Q: What does DFT (r2SCAN) give for the strontium copper zirconium selenide Sr2Cu2ZrSe5 (space group C2/m)?
A: The total magnetic moment per atom is 0.00 μB/atom.

Q: What does DFT (r2SCAN) give for Hf2TiO6 (space group P42/mnm)?
A: The total magnetic moment per atom is 0.00 μB/atom.

Q: What does DFT (r2SCAN) give for the Co-Ni-Ga compound CoNi3Ga (space group R-3m)?
A: The total magnetic moment per atom is 0.52 μB/atom.

Q: What does DFT (r2SCAN) give for the Sc-Rh-Al compound Sc4RhAl3 (space group Im-3m)?
A: The total magnetic moment per atom is 0.00 μB/atom.

Task: estimate the DFT (r2SCAN) result for GaSiO3 (space group C2/c).
Answer: total magnetic moment per atom 0.00 μB/atom

Task: estimate the r2SCAN+rVV10 result for the indium selenide In5Se8 (space group F-43m) (remark: the magnetic order is undecided).
Answer: total magnetic moment per atom 0.04 μB/atom

Q: What does rev-vdW-DF2 give for InAsTe3 (space group R3m)?
A: The total magnetic moment per atom is 0.00 μB/atom.

Q: What does r2SCAN+rVV10 give for CuAl3As2Se2 (space group P-4m2)?
A: The total magnetic moment per atom is 0.00 μB/atom.

Task: estimate the r2SCANh result for the gallium tin oxide Ga4SnO8 (space group C2/m).
Answer: total magnetic moment per atom 0.00 μB/atom

Task: estimate the DFT (r2SCAN) result for the thallium lead oxide Tl2PbO4 (space group Fd-3m).
Answer: total magnetic moment per atom 0.00 μB/atom

Q: What does DFT (r2SCAN) give for ThNi2P2 (space group Pnma)?
A: The total magnetic moment per atom is 0.00 μB/atom.

Task: estimate the DFT (r2SCAN) result for the Mn-Ga compound Mn5Ga3 (space group Cmmm).
Answer: total magnetic moment per atom 0.00 μB/atom